{"compound": "hydroxylated wurtzite ZnO(0001) (5.6 bridging OH/nm²)", "system": "surface Zn atom (bonded to 4 O; 1.3 Å below the adsorbate-free surface's top heavy atom; one of 2 alike) beside the adsorbed product of the step O-H* + Ti(OiPr)4 → O-Ti(OiPr)3* + iPrOH, 0.92 nm⁻² coverage", "method": "r2SCAN ΔSCF on r2SCAN+rVV10 geometries", "remark": "its lab check passed, but had no case like this; the slab has an unscreened polarization field; the slab's own field lowers the top's lines by roughly 0.2 eV against the substrate's; the product may have lower forms", "Zn 2p3/2 binding energy shift relative to the substrate peak [eV]": 0.57, "ΔBE_initial(Zn 2p3/2) vs. substrate peak [eV]": 0.41}